| Compound | Case | Method | Remark | Result |
|---|---|---|---|---|
| unsupported (110) thin film of fluorite-structured CeO₂ (Fm-3m) with 8 cation layers | surface loading of 2 H₂O for every 42 Å² of each face | r2SCAN+rVV10 | not checked against measurements | surface excess stress parallel to the cell edge of length 5.43 Å (positive values indicate tension) -0.40 N/m; tension-positive surface stress at right angles to the cell's 5.43 Å side 2.23 N/m; shear surface stress along the 5.43 Å cell edge (absolute value) 0.00 N/m |
| non-crystalline In–Ga–Zn oxide with [In]:[Ga]:[Zn] = 4:1:1 | O atom (bonded to 2 In and 1 Ga; to 2 In, 1 Ga and 1 Zn without the defect; 2.82 Å from the defect) at an O vacancy (charge +2; the missing O was bonded to 2 In, 1 Ga and 1 Zn; nearest metals Ga at 2.3 Å, In at 2.3 Å, In at 2.5 Å, Zn at 2.7 Å and In at 3.6 Å) | r2SCAN | such values missed their lab check; a learned potential made the glass; includes a lasting rearrangement of the glass | C_Q(¹⁷O) 4.78 MHz; asymmetry parameter of the nuclear quadrupole interaction 0.66 |
| the reaction Mo((CH3)3CN)2(N(CH3)2)2* → Mo((CH3)3CN)(N(CH3)2)2* + (CH3)3CN* on Mo(110) precovered with 3.4 N(CH3)2 per nm² | 1.75 nm² cell | optB88-vdW//rev-vdW-DF2 | the same calculation in rev-vdW-DF2 missed its lab check on clean surfaces' barriers | barrier height from the adsorbed reactant to the transition state 1.32 eV; transition-state energy relative to the gas-phase reactant 0.41 eV |
| O in place of one Cu atom 1.8 Å below the Cu(100) surface | O relaxes off the site | r2SCAN+rVV10 on rescaled rev-vdW-DF2 geometries | the same calculation in rev-vdW-DF2 missed its lab check on pure metals; metastable, as the impurity lies over 1 eV lower away from the site | formation energy of substitutional O on the Cu site relative to H₂O(g) − H₂(g) and Cu(s) 2.62 eV; segregation energy relative to the equivalent site 5.4 Å below the surface (negative if this site is favored) -0.05 eV |
| C2 adsorbed on δ-Ni₂Si(100) (b < a < c setting) with Ni termination | - | rev-vdW-DF2 | - | shortest C–Ni bond length between adsorbate and surface 1.91 Å; shortest C–Si bond length between adsorbate and surface 2.07 Å; r(C–C) within the adsorbate 1.34 Å |
| gas-phase ligand exchange Pt(CH3)3Cp + BH3 → PtH(CH3)2Cp + BH2CH3 | - | ωB97X-D3(BJ) | - | ΔSr(T = 298 K, P = 1 bar) 17.9 J/(mol K); change in zero-point energy on reaction 3.4 kJ/mol |
| wurtzite AlN with Mg on 12.5% of the cation sites and Sn on 12.5% of the cation sites | stress-free, one quasi-random Al36Mg6Sn6N48 cell | r2SCAN | the same calculation in r2SCAN+rVV10 missed its lab check | in-plane optical dielectric constant (perpendicular to c) 4.56; high-frequency dielectric constant parallel to the c axis 4.81 |
| substitutional Ni at the Ir site 3.5 Å below the Si-terminated IrSi(011) surface | lattice constants ordered b < a < c | rev-vdW-DF2 | - | Ni height above the topmost atoms of the clean surface -3.48 Å; distance of Ni from the ideal lattice position 0.10 Å; shortest Ni–Si distance 2.35 Å; shortest Ni–Ir distance 2.76 Å; Bader effective charge of Ni -0.20 e; largest atomic displacement in the host lattice 0.13 Å |